Within PBEsol, hexagonal MoAs (molybdenum monoarsenide) (P-6m2) is found to have a bulk modulus K of 203 GPa.

Within MACE-MPA-0 (machine-learned potential), LiBa4AgC2O10 (I-42m) is found to have a bulk modulus K of 59 GPa.

rhombohedral Se5 Sn1 Sr4 (R-3m) was studied in PET-MAD-S 1.6 (machine-learned potential), where its bulk modulus K equals 46 GPa.

monoclinic Bi1 La1 Li2 S1 Se3 (Pm) was studied in PBEsol, where its bulk modulus K equals 39 GPa.

Within PBEsol, tetragonal Pt1 Ru1 W2 (P4/mmm) is found to have a bulk modulus K of 336 GPa.

trigonal Hf1 P2 Pd2 (P-3m1) was studied in PBEsol, where its bulk modulus K equals 166 GPa.

CaPdBi2O6 (R3) was studied in PBEsol, where its bulk modulus K equals 103 GPa.

Ba2Cd2Au4ZnHg (C222) was studied in PBEsol, where its bulk modulus K equals 63 GPa.

Within MACE-MPA-0+D3(BJ) (machine-learned potential), orthorhombic Nb1 O6 Rb2 Ta1 (Amm2) is found to have a bulk modulus K of 107 GPa.

cubic Ga1 Mg1 Rh1 Ti1 (F-43m) was studied in LDA, where its bulk modulus K equals 155 GPa.

Ti3Si4C7 (R3m) was studied in SevenNet-0 (machine-learned potential), where its bulk modulus K equals 198 GPa.

Within PBEsol, Li2ZnBr3Cl (Cm) is found to have a bulk modulus K of 15 GPa.

monoclinic Ni1 Ta5 (C2/m) was studied in PBEsol, where its bulk modulus K equals 211 GPa.

tetragonal Br2 Cl4 K2 S1 (I4/m) was studied in PBEsol, where its bulk modulus K equals 14 GPa.

Within PET-OMat-S (machine-learned potential), rhombohedral Cu1 Mg4 Rh3 (R-3m) is found to have a bulk modulus K of 104 GPa.

Within SevenNet-0 (machine-learned potential), Zr2IrNi3 (R-3m) is found to have a bulk modulus K of 182 GPa.